{"formula": "tetragonal IrRh2Ni", "sg": "I-4m2", "xc": "DFT-PBEsol", "highest magnetic moment on any atom [Bohr magnetons]": 0.26, "magnetic polarization J [T]": 0.10, "magnitude of the spin polarization at the Fermi level [%]": 2}
{"formula": "CaNi4Zn", "sg": "F-43m", "xc": "DFT-PBEsol", "magnetization M [μB per atom]": 0.00}
{"formula": "orthorhombic Pd4NiSrSb3", "sg": "Amm2", "case": "no spin", "xc": "DFT-r2SCAN", "crystallographic density Dx [g/cm3]": 8.44, "energy of cohesion [eV atom⁻¹]": 3.98, "Fermi-level density of states [per eV per atom]": 0.42}
{"formula": "Cs3AlO3", "sg": "C2/m", "xc": "DFT-r2SCAN", "magnetization M [μB per atom]": 0.00}
{"formula": "tetragonal AlCsF4", "sg": "P4/mmm", "xc": "DFT-r2SCAN", "ΔHf [eV atom⁻¹]": -3.64}
{"formula": "trigonal InLiP2Se6", "sg": "P-31c", "xc": "HSEsol", "V/N [A^3/atom]": 24.1}
{"formula": "tetragonal Sn3Rh2Co4Ti3", "sg": "I4/mmm", "xc": "DFT-r2SCAN", "V/N [A^3/atom]": 14.6}
{"formula": "orthorhombic AlSiP3", "sg": "Pnma", "xc": "DFT-HSE06", "calculated E_gap [eV]": 0.64}
{"formula": "orthorhombic RuLuGe", "sg": "Pnma", "xc": "DFT-r2SCAN", "ΔHf [eV atom⁻¹]": -0.76}
{"formula": "rhombohedral CuBi2CsS4", "sg": "R3m", "xc": "r2SCAN+rVV10", "ΔHf [eV atom⁻¹]": -0.61}
{"formula": "trigonal TcLi2I6", "sg": "P-31m", "xc": "r2SCAN+rVV10", "magnetization M [μB per atom]": 0.00}
{"formula": "rhombohedral K2TeI6", "sg": "R-3", "xc": "DFT-HSE06", "calculated minimum vertical gap between the valence and conduction bands [eV]": 2.38}
{"formula": "RbAuSeS", "sg": "Pmc21", "xc": "r2SCAN+rVV10", "V/N [A^3/atom]": 27.3}
{"formula": "hexagonal V5Si3N", "sg": "P63/mcm", "xc": "DFT-r2SCAN", "ΔHf [eV atom⁻¹]": -0.78}
{"formula": "rhombohedral Fe9Ti7Si2", "sg": "R-3m", "xc": "DFT-PBE", "highest magnetic moment on any atom [Bohr magnetons]": 1.58, "magnetic polarization J [T]": 0.49, "magnitude of the spin polarization at the Fermi level [%]": 2, "E(lowest non-FM order) − E(FM) [meV per magnetic atom]": 5}
{"formula": "trigonal ThCa2I6", "sg": "P3m1", "xc": "r2SCAN+rVV10", "V/N [A^3/atom]": 38.3}
{"formula": "hexagonal ThOF2", "sg": "P63/mmc", "xc": "DFT-HSE06", "calculated E_gap [eV]": 7.19}
{"formula": "TlAuI4", "sg": "P21/c", "xc": "r2SCAN+rVV10", "magnetization M [μB per atom]": 0.00}
{"formula": "tetragonal AlNi6Se2", "sg": "I-4m2", "xc": "DFT-PBE", "crystallographic density Dx [g/cm3]": 7.09, "ΔE vs. competing phases [meV/atom]": 140, "energy of cohesion [eV atom⁻¹]": 4.33, "Fermi-level density of states [per eV per atom]": 0.83}
{"formula": "rhombohedral BaBeBF7", "sg": "R3m", "xc": "DFT-r2SCAN", "ΔHf [eV atom⁻¹]": -3.54}
{"formula": "tetragonal TlLiF4", "sg": "I41/a", "xc": "DFT-r2SCAN", "calculated minimum vertical gap between the valence and conduction bands [eV]": 3.59}
{"formula": "Ac6IrI10", "sg": "P-1", "xc": "r2SCAN+rVV10", "highest magnetic moment on any atom [Bohr magnetons]": 0.06}
{"formula": "monoclinic WAlO4", "sg": "C2/m", "xc": "r2SCANh", "ΔHf [eV atom⁻¹]": -2.70}
{"formula": "tetragonal NeSrTa2O6", "sg": "P4/mmm", "xc": "DD-r2SCANH with spin-orbit coupling", "calculated E_gap [eV]": 4.30}